DFT results

HSE predicts that an O atom (bonded to 2 Si at 1.62 to 1.64 Å with an angle of 131°; 4.7 Å from the defect's centre; 0.9 Å into the amorphous SiO2 from the Si0.75Ge0.25/SiO2 interface at the channel's upper face) at a Si vacancy with added 4 H (charge 0; 3.0 Å into the Si0.75Ge0.25 from the Si0.75Ge0.25/SiO2 interface at the channel's upper face) in a stack of Si$_{0.75}$Ge$_{0.25}$(001) channel strained to Si with HfO$_{2}$/SiO$_{2}$ as gate dielectric (remark: one small model of the interface; the alloy is an ordered stand-in) has an intrinsic-atomic-orbital (IAO) charge of O (ground state) of -0.91 e. HSE predicts that an O atom (bonded to 2 Si at 1.64 to 1.66 Å with an angle of 161°; 2.6 Å from the defect's centre; 2.9 Å into the amorphous SiO2 from the interface) at an O vacancy (charge 0; 2.2 Å into the amorphous SiO2 from the interface) in a stack of SiO$_{2}$ on Si$_{0.5}$Ge$_{0.5}$(001) biaxially strained to the Si lattice constant (remark: one small model of the interface; the alloy is an ordered stand-in) has an intrinsic-atomic-orbital (IAO) charge of O (ground state) of -0.91 e. HSE predicts that an O atom (bonded to 1 Si at 1.63 Å and 2 Al at 1.84 to 2.15 Å; 2.7 Å from the defect's centre; 0.3 Å into the amorphous SiO2 from the interface) at an O vacancy with added 2 H (charge 0; 1.3 Å into the amorphous Al2O3 from the interface) in a stack of all-amorphous Al$_{2}$O$_{3}$-on-SiO$_{2}$ stack (remark: one small model of the interface) has an intrinsic-atomic-orbital (IAO) charge of O (ground state) of -0.91 e. HSE predicts that an O atom (bonded to 1 Si at 1.61 Å and 1 As at 1.77 Å with an angle of 150°; bonded to the added As; 1.9 Å into the amorphous SiO2 from the interface) at a Si dangling bond (backed by two O and one Si) with As in place of the Si (charge 0; 1.5 Å into the amorphous SiO2 from the interface) in a stack of SiO$_{2}$/Si(110) stack (remark: one small model of the interface) has an intrinsic-atomic-orbital (IAO) charge of O (ground state) of -0.87 e. HSE gives an O atom (bonded to 3 Al at 1.76 to 2.08 Å; 2.8 Å from the defect's centre; 5.1 Å into the amorphous Al2O3 from the interface at the Ga face (0001) of Al0.25Ga0.75N) at an O vacancy (charge 0; 3.6 Å into the amorphous Al2O3 from the interface at the Ga face (0001) of Al0.25Ga0.75N) in a stack of Al$_{2}$O$_{3}$/Al$_{0.25}$Ga$_{0.75}$N(0001) interface (remark: one small model of the interface; the glass has partly ordered) an intrinsic-atomic-orbital (IAO) charge of O (ground state) of -0.91 e. HSE predicts that an added O atom (bonded to 1 H at 0.96 Å and 1 Si at 1.63 Å with an angle of 123°; 0.9 Å into the amorphous SiO2 from the Si/SiO2 interface at the channel's lower face) at a Si dangling bond (backed by two Si and one O) with added OH (charge 0; 0.7 Å into the amorphous SiO2 from the Si/SiO2 interface at the channel's lower face) in a stack of HfO$_{2}$/SiO$_{2}$/Si(001) stack with La doping in the dielectric (remark: one small model of the interface) has an intrinsic-atomic-orbital (IAO) charge of O (ground state) of -0.83 e. HSE gives an O atom (bonded to 2 Si at 1.59 to 1.64 Å with an angle of 124°; 2.7 Å from the defect's centre; 2.2 Å into the amorphous SiO2 from the interface) at an O vacancy with added 2 F (charge 0; 0.5 Å into the amorphous HfO2 from the interface) in a stack of all-amorphous HfO$_{2}$-on-SiO$_{2}$ stack (remark: one small model of the interface; includes a wider rearrangement of the stack) an intrinsic-atomic-orbital (IAO) charge of O (ground state) of -0.91 e. HSE gives an O atom (bonded to 3 Zr at 2.03 to 2.27 Å; 1.7 Å from the defect's centre; 2.6 Å into the amorphous ZrO2 from the interface) at an O vacancy (charge 0; 4.1 Å into the amorphous ZrO2 from the interface) in a stack of all-amorphous ZrO$_{2}$-on-Al$_{2}$O$_{3}$ stack (remark: one small model of the interface; includes a wider rearrangement of the stack) an intrinsic-atomic-orbital (IAO) charge of O (ground state) of -0.79 e.